DFT results

| Compound | Case | Functional | Remark | Result |
|---|---|---|---|---|
| zinc-blende gallium(III) arsenide | Zn–Li complex (Zn_Ga–Li_i), in its lowest form at each charge | HSE06 | - | Ω_rel at q = 0 7.1 Å^3; biaxial strain coefficient of the defect formation energy ((001) plane, tensile positive), lowest value over all orientations, charge state 0 -38 meV/%; upper bound over defect orientations of the formation energy change per unit tensile biaxial strain in the (001) plane, defect charge 0 -36 meV/%; minimum ∂E_form/∂ε over orientations, uniaxial tension along [110] with lateral relaxation, charge state 0 -20 meV/%; strain sensitivity of the defect formation energy under [110] uniaxial tensile stress, signed maximum over orientations (q = 0) -18 meV/% |
| elemental silicon-I | Au–C complex (Au_Si–C_i), net spin 0 μB at charge -1 and 1 μB at charge -2 | DD-r²SCAN | the same atoms are lower as another defect; the spin is unsure; may be a broken-symmetry spin state; such barriers missed their lab check, and real ones can be far lower | classical electron-capture energy barrier from the crossing of the configuration-coordinate curves, initial charge -1 0.00 eV; Marcus barrier for electron capture in charge state -1 0.00 eV; nonradiative hole capture barrier in the Marcus approximation, charge state -2 before capture 2.45 eV |